| Formula | System | Method | Remark | Energy change on moving the solute from a substitutional site in bulk NiAl to the segregation site [eV] |
|---|---|---|---|---|
| Si substituting for Al at the Σ3 (111)[1-10] symmetric tilt grain boundary in CsCl-type NiAl | substituting for Al 1.8 Å from the boundary plane, one solute atom per 0.57 nm² | DFT-r2SCAN | not checked against measurements | -0.17 |